Computed values

crystal	symmetry	case	theory	remark	result	lab value
ruthenium sesquisilicide	Pbcn	substitutional Al impurity at the Si site, site 8d at 0.18 0.06 0.59	hybrid DFT (HSE06)	-	transition level above valence band (0/-1) 0.00 eV; transition level below conduction band (0/-1) 1.09 eV	-
Mg2HgSe3	Cc	Li on Hg's site	DD-RSH-CAM	further charges may be stable	transition level above valence band (+1/-1) 0.55 eV; transition level below conduction band (+1/-1) 2.28 eV	-
CaWO4	I41/a	interstitial W	r2SCAN with HSE06 band edges	further charges may be stable	transition level above valence band (+4/+3) 2.10 eV; transition level below conduction band (+4/+3) 3.59 eV; transition level above valence band (+3/+2) 2.32 eV; transition level below conduction band (+3/+2) 3.37 eV; transition level above valence band (+2/+1) 3.44 eV; transition level below conduction band (+2/+1) 2.24 eV	-
diamond cubic silicon	Fd-3m	interstitial Fe atom	r2SCAN with HSE06 band edges	-	transition level above valence band (+1/0) 0.47 eV; transition level below conduction band (+1/0) 0.68 eV	Si (Fd-3m): defect level above the valence band = 0.4 eV (single crystal, for Fe, interstitial, donor), defect level below the conduction band = 0.8 eV (for Fe, donor (+/0), interstitial)
wurtzite aluminum nitride	-	complex formed by a substitutional Si impurity at the Al site and a substitutional Be impurity at the Al site	PBE0	-	transition level above valence band (+1/0) 0.84 eV	-
Sr2Hf3O8	C2/m	substitutional Al impurity at the Hf site, site 4h at 0 0.26 0.5	hybrid DFT (HSE06)	-	transition level above valence band (+2/+1) 0.60 eV; transition level below conduction band (+2/+1) 5.35 eV; transition level above valence band (+1/-1) 1.11 eV; transition level below conduction band (+1/-1) 4.85 eV	-
SrLaAgSe2S	Cmcm	Fe on La's site	r2SCAN+rVV10 with HSE06 band edges	-	transition level above valence band (+1/0) 0.36 eV; transition level below conduction band (+1/0) 1.95 eV; transition level above valence band (0/-1) 1.17 eV; transition level below conduction band (0/-1) 1.14 eV; transition level above valence band (-1/-2) 2.25 eV; transition level below conduction band (-1/-2) 0.06 eV	-
Y3ScO6	R-3	substitutional Zr impurity at the Y site	DD-RSH-CAM	-	transition level above valence band (-2/-3) 7.47 eV; transition level below conduction band (-2/-3) 0.07 eV	-
LiMg2InSe4	Pmn21	substitutional Mn impurity at the Mg site	DD-RSH-CAM	-	transition level above valence band (+1/0) 0.03 eV; transition level below conduction band (+1/0) 3.88 eV	-
15R-silicon carbide	R3m	substitutional B impurity at the C site, site 3a at 0 0 0.05	r2SCAN with HSE06 band edges	further charges may be stable	transition level above valence band (0/-1) 0.92 eV; transition level below conduction band (0/-1) 1.93 eV	SiC (15R, R3m): defect level above the valence band = 0.39 eV (for B, acceptor, thermal ionisation), defect level above the valence band = 0.39 eV (for B, acceptor, shallow boron level)
Sr2ScGaS5	Cmc21	Sc vacancy	r2SCAN with HSE06 band edges	further charges may be stable	transition level above valence band (+1/-1) 1.16 eV; transition level below conduction band (+1/-1) 1.77 eV; transition level above valence band (-1/-3) 1.57 eV; transition level below conduction band (-1/-3) 1.36 eV	-
rhombohedral BiI3	R-3	Ni on Bi's site	r2SCAN+rVV10 with HSE06 band edges	-	transition level above valence band (+1/0) 0.38 eV; transition level below conduction band (+1/0) 2.70 eV; transition level above valence band (0/-1) 0.65 eV; transition level below conduction band (0/-1) 2.43 eV; transition level above valence band (-1/-2) 2.60 eV; transition level below conduction band (-1/-2) 0.48 eV	-
Ti2RhIrAs2	Pm	substitutional S impurity at the As site, site 1b at 0.12 0.5 0.88	r2SCAN with HSE06 band edges	further charges may be stable	transition level above valence band (+1/0) 1.44 eV; transition level below conduction band (+1/0) 0.28 eV	-
B-niobium pentoxide	-	substitutional Ti impurity at the Nb site	hybrid DFT (HSE06)	-	transition level above valence band (+3/+2) 1.13 eV; transition level below conduction band (+3/+2) 2.97 eV; transition level above valence band (+2/-1) 1.24 eV; transition level below conduction band (+2/-1) 2.86 eV	-
zinc-blende InP	F-43m	O on P's site	hybrid DFT (HSE06)	-	transition level above valence band (+1/0) 1.14 eV; transition level below conduction band (+1/0) 0.21 eV	-
ordered Ga0.875Al0.125Sb	F-43m	Ga self-interstitial	hybrid DFT (HSE06)	further charges may be stable	transition level above valence band (+1/0) 0.93 eV; transition level below conduction band (+1/0) 0.00 eV	-
Sr2AlNbO6	Fm-3m	Si on Al's site	r2SCAN with HSE06 band edges	further charges may be stable	transition level above valence band (+1/0) 3.94 eV; transition level below conduction band (+1/0) 0.57 eV	-
strontium metaborate	Pbcn	O vacancy, site 8d at 0.09 0.24 0.59	DD-RSH-CAM	-	transition level above valence band (+2/0) 5.58 eV; transition level below conduction band (+2/0) 3.80 eV; transition level above valence band (0/-1) 8.63 eV; transition level below conduction band (0/-1) 0.74 eV	-
Zn3BeTe4	I-42m	antisite Zn on the Te sublattice	hybrid DFT (HSE06)	-	transition level above valence band (-1/-2) 1.89 eV; transition level below conduction band (-1/-2) 0.90 eV	-
dysprosium iodate	P21/c	substitutional S impurity at the O site, site 4e at 0.37 0.66 0.05	DD-RSH-CAM	4f levels left out	transition level above valence band (+4/+3) 2.22 eV; transition level below conduction band (+4/+3) 4.10 eV; transition level above valence band (+3/0) 2.45 eV; transition level below conduction band (+3/0) 3.87 eV	-
Ba2LaAg5S6	C2/m	La vacancy	r2SCAN with HSE06 band edges	further charges may be stable	transition level above valence band (+1/-3) 0.55 eV; transition level below conduction band (+1/-3) 1.70 eV	-
wurtzite GaN	P63mc	vacancy of Ga next to a vacancy of N	DFT (r2SCAN)	-	transition level above valence band (+1/0) 0.75 eV; transition level above valence band (0/-1) 0.80 eV; transition level above valence band (-1/-2) 1.34 eV	-
diopside-type CaMgGe2O6	-	Ge vacancy	hybrid DFT (HSE06)	further charges may be stable	transition level above valence band (-1/-2) 3.39 eV; transition level below conduction band (-1/-2) 1.78 eV; transition level above valence band (-2/-4) 3.60 eV; transition level below conduction band (-2/-4) 1.57 eV	-
IGZO	P2/m	complex formed by an interstitial F atom and a substitutional N impurity at the O site, an ordered alloy	PBE0	N_O–F_i(0) can rearrange into a lower defect; the host may rearrange around N_O–F_i(0); N_O–F_i can rearrange into a lower defect	transition level above valence band (0/-1) 2.65 eV	-
ordered Mg0.25Zn0.75O	Pmn21	Mg self-interstitial	hybrid DFT (HSE06)	further charges may be stable	transition level above valence band (+2/+1) 2.97 eV; transition level below conduction band (+2/+1) 0.23 eV; transition level above valence band (+1/0) 3.15 eV; transition level below conduction band (+1/0) 0.06 eV	-
LaAuO	P4/nmm	interstitial H atom	DD-RSH-CAM	The perfect crystal gains by a distortion that a defect or a carrier set off in another calculation, so it is probably unstable at 0 K, and these numbers are for the undistorted form	transition level above valence band (+1/0) 0.36 eV; transition level below conduction band (+1/0) 0.00 eV	-
HfO2	Pca21	Si on Hf's site	r2SCAN with HSE06 band edges	further charges may be stable	transition level above valence band (0/-1) 4.74 eV; transition level below conduction band (0/-1) 1.34 eV; transition level above valence band (-1/-2) 4.99 eV; transition level below conduction band (-1/-2) 1.09 eV	-
MgCd4Te5	R3m	interstitial H	r2SCAN+rVV10 with HSE06 band edges	-	transition level above valence band (+1/-1) 0.94 eV; transition level below conduction band (+1/-1) 0.85 eV	-
C18H6F6N2O4	P21/c	H vacancy, site 4e at 0.23 0.73 0.07	r2SCAN+rVV10 with HSE06 band edges	-	transition level above valence band (0/-1) 3.32 eV; transition level below conduction band (0/-1) 0.08 eV	-
Na8Ga2O7	P21/c	substitutional Mg impurity at the Ga site, site 4e at 0.19 0.72 0.15	r2SCAN with HSE06 band edges	further charges may be stable	transition level above valence band (0/-1) 1.94 eV; transition level below conduction band (0/-1) 2.04 eV	-
double perovskite Sr2ScTaO6	P21/c	substitutional Li impurity at the Sr site	DD-RSH-CAM	-	transition level above valence band (+1/0) 1.55 eV; transition level below conduction band (+1/0) 4.88 eV; transition level above valence band (0/-1) 1.73 eV; transition level below conduction band (0/-1) 4.70 eV	-
SrY2S4	Cmcm	Li on Sr's site	DD-RSH-CAM	-	transition level above valence band (+1/-1) 1.18 eV; transition level below conduction band (+1/-1) 1.55 eV	-